At the ωB97M-V//ωB97X-D3(BJ) level, the gas-phase dissociation AlHMe⁺ → AlMe⁺ + H (remark: not checked against measurements) shows a dissociation energy at 0 K of 3.12 eV.
According to ωB97M-V//ωB97X-D3(BJ), the gas-phase dissociation SnMe(OMe)⁺ → SnMe + OCH3⁺ (rearranged) (remark: not checked against measurements) has a dissociation energy at 0 K of 2.40 eV.
According to ωB97M-V//ωB97X-D3(BJ), loss of F⁻ from gaseous CrO₂F⁻ to give CrO₂ (remark: not checked against measurements; the double hybrid and the other functionals disagree) has a dissociation energy at 0 K of 4.74 eV.
According to ωB97M-V//ωB97X-D3(BJ), OH⁻ loss from InCl₂(OH)⁻ to form InCl₂ in the gas phase (remark: not checked against measurements) has a dissociation energy at 0 K of 3.86 eV.
At the ωB97M-V//ωB97X-D3(BJ) level, removal of one neutral chlorine atom from gaseous Mo(CF₃)Cl₅⁻ to leave Mo(CF₃)Cl₄⁻ (remark: not checked against measurements; far from the other functionals) shows a dissociation energy at 0 K of 1.62 eV.
According to ωB97M-V//ωB97X-D3(BJ), the gas-phase dissociation Zr(NMe2)2(OH)2⁺ → Zr(NMe2)(OH)2 + NMe2⁺ (remark: not checked against measurements; a ground state's spin is unsure; the ion is taken intact, though it has a lower isomer) has a dissociation energy at 0 K of 5.43 eV.
At the ωB97M-V//ωB97X-D3(BJ) level, the gas-phase dissociation BMeBr2⁻ → BBr2⁻ + CH3 (remark: not checked against measurements) shows a dissociation energy at 0 K of 3.15 eV.
At the ωB97M-V//ωB97X-D3(BJ) level, the gas-phase dissociation Te(SiMe3)F⁺ → Te(SiMe3)⁺ + F (remark: not checked against measurements) shows a dissociation energy at 0 K of 3.37 eV.
At the ωB97M-V//ωB97X-D3(BJ) level, the gas-phase dissociation MoH2Cl2⁺ (rearranged) → MoH2Cl⁺ (rearranged) + Cl (remark: not checked against measurements; a ground state's spin is unsure) shows a dissociation energy at 0 K of 3.27 eV.
According to ωB97M-V//ωB97X-D3(BJ), the gas-phase dissociation RuCpCl(CO)2⁻ → RuCl(CO)2 + Cp⁻ (remark: not checked against measurements) has a dissociation energy at 0 K of 2.80 eV.
According to ωB97M-V//ωB97X-D3(BJ), Mo(CO)₅(OH₂)⁺ → Mo(CO)₄(OH₂)⁺ + CO (gas phase) (remark: not checked against measurements; far from the other functionals) has a dissociation energy at 0 K of 1.32 eV.
According to ωB97M-V//ωB97X-D3(BJ), loss of Cl⁻ from gaseous Si(SiCl₃)Cl⁻ to give Si(SiCl₃) (remark: not checked against measurements) has a dissociation energy at 0 K of 2.93 eV.
At the ωB97M-V//ωB97X-D3(BJ) level, the gas-phase dissociation SiMeCl2⁺ → SiMeCl + Cl⁺ (remark: not checked against measurements) shows a dissociation energy at 0 K of 9.10 eV.
According to ωB97M-V//ωB97X-D3(BJ), loss of Cl⁺ from gas-phase SiCl₂Br⁺ leaving neutral SiClBr (remark: not checked against measurements) has a dissociation energy at 0 K of 8.04 eV.
At the ωB97M-V//ωB97X-D3(BJ) level, the gas-phase dissociation Rh(allyl)(CO)⁺ → Rh(CO) + allyl⁺ (remark: not checked against measurements; unsure, as CCSD(T) disagrees) shows a dissociation energy at 0 K of 3.46 eV.
At the ωB97M-V//ωB97X-D3(BJ) level, the reaction NiOCl⁺(g, rearranged) → NiCl(g) + O⁺(g) (remark: not checked against measurements; unsure, as CCSD(T) disagrees; spin-contaminated; lacks the spin-orbit correction; an electronic state is unsure) shows a dissociation energy at 0 K of 6.66 eV.
According to ωB97M-V//ωB97X-D3(BJ), the gas-phase dissociation Pt(PF3)3⁻ → Pt(PF3)2 + PF3⁻ (remark: not checked against measurements) has a dissociation energy at 0 K of 3.37 eV.
According to ωB97M-V//ωB97X-D3(BJ), the gas-phase dissociation MoCp(CO)2⁻ → Mo(CO)2⁻ + Cp (remark: not checked against measurements) has a dissociation energy at 0 K of 4.84 eV.
At the ωB97M-V//ωB97X-D3(BJ) level, the gas-phase dissociation TaMe⁺ → Ta + CH3⁺ (remark: not checked against measurements; an atom's spin-orbit lowering may be too small) shows a dissociation energy at 0 K of 5.21 eV.
According to ωB97M-V//ωB97X-D3(BJ), loss of F⁻ from gaseous PH₂F⁻ to give PH₂ (remark: not checked against measurements; the ion is at best metastable) has a dissociation energy at 0 K of 0.99 eV.
According to ωB97M-V//ωB97X-D3(BJ), gas-phase cleavage of the parent ion CF₂ClBr⁺ into the fragment ion CFClBr⁺ and atomic F (remark: not checked against measurements) has a dissociation energy at 0 K of 1.95 eV.
At the ωB97M-V//ωB97X-D3(BJ) level, the gas-phase dissociation Rh(iPr-amd)(CO)⁻ → Rh(CO) + iPr-amd⁻ (iPr-amd: N,N'-diisopropylacetamidinato) (remark: not checked against measurements) shows a dissociation energy at 0 K of 2.38 eV.
According to ωB97M-V//ωB97X-D3(BJ), the gas-phase dissociation SiMe2(OMe)⁺ → SiMe2 + OCH3⁺ (rearranged) (remark: not checked against measurements) has a dissociation energy at 0 K of 4.93 eV.
At the ωB97M-V//ωB97X-D3(BJ) level, the gas-phase dissociation Zn(NHtBu)⁻ → Zn + NHtBu⁻ (remark: not checked against measurements) shows a dissociation energy at 0 K of 1.30 eV.
At the ωB97M-V//ωB97X-D3(BJ) level, the gas-phase dissociation SnMeI2⁺ → SnMeI⁺ + I (remark: not checked against measurements) shows a dissociation energy at 0 K of 2.33 eV.
At the ωB97M-V//ωB97X-D3(BJ) level, the gas-phase dissociation Ir(hfac)(CO)2⁺ → Ir(CO)2⁺ + hfac (hfac: hexafluoroacetylacetonato) (remark: not checked against measurements; a ground state's spin is unsure) shows a dissociation energy at 0 K of 4.37 eV.
At the ωB97M-V//ωB97X-D3(BJ) level, the gas-phase dissociation Mo(NtBu)(OH)2⁺ → Mo(OH)2 + NtBu⁺ (rearranged) (remark: not checked against measurements) shows a dissociation energy at 0 K of 3.95 eV.
According to ωB97M-V//ωB97X-D3(BJ), the dissociation of gaseous W(CO)₂(PH₃)⁻ into W(CO)₂⁻ and PH₃ (remark: not checked against measurements; spin-contaminated) has a dissociation energy at 0 K of 1.65 eV.
At the ωB97M-V//ωB97X-D3(BJ) level, the neutral loss of H from rearranged gaseous FeH₂(CO)₄⁺ yielding the fragment ion FeH(CO)₄⁺ (remark: not checked against measurements; a ground state's spin is unsure) shows a dissociation energy at 0 K of 2.91 eV.
According to ωB97M-V//ωB97X-D3(BJ), elimination of a neutral O atom from gaseous SO(OH)₂⁻ (a loosely bound anionic complex) to form S(OH)₂⁻ (parent molecule: sulfurous acid) (remark: not checked against measurements) has a dissociation energy at 0 K of 6.84 eV.
According to ωB97M-V//ωB97X-D3(BJ), the gas-phase dissociation GaMe3(SMe2)⁺ → GaMe2(SMe2) + CH3⁺ (remark: not checked against measurements) has a dissociation energy at 0 K of 5.27 eV.
At the ωB97M-V//ωB97X-D3(BJ) level, the neutral loss of O from rearranged gaseous MoOBr₄⁺ yielding the fragment ion MoBr₄⁺ (remark: not checked against measurements) shows a dissociation energy at 0 K of 3.68 eV.